Calculated properties

YOF (100) surface (Pnma, orthorhombic), outermost layer F, subsurface Y; r²SCAN; energy of the lowest unoccupied surface state below the CBM 0.25 eV; isotropic part of the surface stress tensor (positive for tension) 0.8 N/m
BaNb2N4 (010) surface (Cc, monoclinic), outermost layer N, subsurface Nb; r²SCAN; energy of the lowest unoccupied surface state below the CBM 0.51 eV; isotropic part of the surface stress tensor (positive for tension) 0.2 N/m
Ba2SmNbO6 (Fm-3m), (111) surface, ending in half a plane of Sm over Ba; r²SCAN (remark: 4f levels left out); energy of the lowest unoccupied surface state below the CBM 1.38 eV; isotropic part of the surface stress tensor (positive for tension) 1.0 N/m
Sr5Co2N4 (001) surface (P4/ncc, tetragonal), outermost layer 4 Sr, subsurface 4 N; r²SCAN (remark: The ionisation energy lies outside the usual range, so it may be wrong); energy of the lowest unoccupied surface state below the CBM 0.30 eV; isotropic part of the surface stress tensor (positive for tension) 1.5 N/m
Ba4Ir3TaO12 (10-14) surface (R-3m, rhombohedral), outermost layer a half-occupied layer of Ba2O2, subsurface Ir; r²SCAN; energy of the lowest unoccupied surface state below the CBM 0.10 eV; isotropic part of the surface stress tensor (positive for tension) 0.7 N/m
KCr5S8 (20-1) surface (C2/m, monoclinic), outermost layer a half-occupied layer of K, subsurface CrS; r²SCAN; energy of the lowest unoccupied surface state below the CBM 0.24 eV; isotropic part of the surface stress tensor (positive for tension) 0.4 N/m
monoclinic Ba2CoSi2O7 (110) surface, outermost layer O, subsurface O and Si; r2SCAN+U; energy of the lowest unoccupied surface state below the CBM 0.58 eV; isotropic part of the surface stress tensor (positive for tension) 0.7 N/m
CsNiI3 (11-20) surface (P63/mmc, hexagonal), outermost layer a half-occupied layer of CsNiI, subsurface I; r2SCAN+U+rVV10; energy of the lowest unoccupied surface state below the CBM 0.73 eV; isotropic part of the surface stress tensor (positive for tension) 0.1 N/m
Sr5As3H (10-11) surface (P63/mcm, hexagonal), outermost layer a half-occupied layer of Sr2H, subsurface As; r2SCAN+rVV10; energy of the lowest unoccupied surface state below the CBM 0.44 eV; isotropic part of the surface stress tensor (positive for tension) 0.2 N/m
beta-TeO2 (010) surface, outermost layer O, subsurface Te, O and O; r2SCAN+rVV10; energy of the lowest unoccupied surface state below the CBM 0.16 eV; isotropic part of the surface stress tensor (positive for tension) -0.1 N/m
LaCO (C2/m), (001) surface, ending in O over La; r²SCAN; energy of the lowest unoccupied surface state below the CBM 0.19 eV; isotropic part of the surface stress tensor (positive for tension) 3.4 N/m
high-pressure cubic PdF2 (111) surface, outermost layer 3 F, subsurface F; r²SCAN; energy of the lowest unoccupied surface state below the CBM 0.65 eV; isotropic part of the surface stress tensor (positive for tension) 1.8 N/m
NaBaPdH3 (10-10) surface (P63/mmc, hexagonal), outermost layer BaPdH, subsurface 2 H; r²SCAN; energy of the lowest unoccupied surface state below the CBM 0.34 eV; isotropic part of the surface stress tensor (positive for tension) 0.3 N/m
CaB2O4(I), (001) slab, outermost layer O, subsurface B; r²SCAN; energy of the lowest unoccupied surface state below the CBM 0.33 eV; isotropic part of the surface stress tensor (positive for tension) 1.0 N/m
CHKN2 (001) surface (P212121, orthorhombic), outermost layer H (out of CNH), subsurface N, KC, N, K, N, CN (out of CNH) and H; r2SCAN+rVV10; energy of the lowest unoccupied surface state below the CBM 0.28 eV; isotropic part of the surface stress tensor (positive for tension) 0.2 N/m
Y2HfO5 (001) surface (Cmcm, orthorhombic), outermost layer Y, subsurface O; r²SCAN; energy of the lowest unoccupied surface state below the CBM 1.14 eV; isotropic part of the surface stress tensor (positive for tension) 0.8 N/m
Mg2PN3 (Cmc21), (110) surface, ending in N over MgPN; r²SCAN; energy of the lowest unoccupied surface state below the CBM 1.03 eV; isotropic part of the surface stress tensor (positive for tension) -1.4 N/m
YAlGeO5 (Pbam), (201) surface, ending in O over O; r²SCAN; energy of the lowest unoccupied surface state below the CBM 0.19 eV; isotropic part of the surface stress tensor (positive for tension) 1.4 N/m
Ca4GaNbO8 (10-2) surface (P21/c, monoclinic), outermost layer Ca, subsurface O; r²SCAN; energy of the lowest unoccupied surface state below the CBM 0.77 eV; isotropic part of the surface stress tensor (positive for tension) 0.3 N/m
C12H8FeN10 (100) surface (C2/m, monoclinic), outermost layer H, subsurface H, C, C, CH, N and C; r2SCAN+rVV10; energy of the lowest unoccupied surface state below the CBM 0.10 eV; isotropic part of the surface stress tensor (positive for tension) 0.0 N/m
BaNi3V2O8(OH)2 (01-12) surface (R-3m, rhombohedral), outermost layer H, subsurface a half-occupied layer of Ni and O; r2SCAN+U; energy of the lowest unoccupied surface state below the CBM 0.52 eV; isotropic part of the surface stress tensor (positive for tension) 0.4 N/m
Mg2NiO4 (110) surface (Imma, orthorhombic), outermost layer a half-occupied layer of Mg, subsurface MgNiO4; r2SCAN+U; energy of the lowest unoccupied surface state below the CBM 0.11 eV; isotropic part of the surface stress tensor (positive for tension) 2.0 N/m
Ca2PO3N (010) surface (Pnma, orthorhombic), outermost layer O, subsurface Ca2PON; r²SCAN; energy of the lowest unoccupied surface state below the CBM 0.94 eV; isotropic part of the surface stress tensor (positive for tension) 1.4 N/m
Be2Ge2As3P (100) surface (C2, monoclinic), outermost layer a half-occupied layer of As, subsurface BeGe; r²SCAN; energy of the lowest unoccupied surface state below the CBM 0.48 eV; isotropic part of the surface stress tensor (positive for tension) 1.0 N/m